DFT results

crystal, symmetry, system, method, lattice strain Δd/d0 of the (001) planes [%]
CrTi4N4, "I4/m, tetragonal", biaxially strained by +2.4% in the (001) plane, r2SCAN, -1.305
SnPd2SrP, "I4mm, tetragonal", biaxially strained by +1.2% in the (001) plane, r2SCAN, -1.385
WOBr4 (tungsten oxytetrabromide), "I4, tetragonal", biaxially strained by -1.5% in the (001) plane, r2SCAN+rVV10, 0.397
AgCrZr2, "P4/mmm, tetragonal", biaxially strained by -2% in the (001) plane, r2SCAN, 2.983
Rh2Sr2GeSi, "P4mm, tetragonal", biaxially strained by -2% in the (001) plane, r2SCAN, 2.380
TiWO4, "I4_1md, tetragonal", biaxially strained by +2.4% in the (001) plane, r2SCAN, -2.475
AlPt2Ti, "P4/mmm, tetragonal", biaxially strained by -3% in the (001) plane, r2SCAN, 3.680
RuCaBa2Se6, "I4/m, tetragonal", biaxially strained by -2.4% in the (001) plane, r2SCAN, 1.195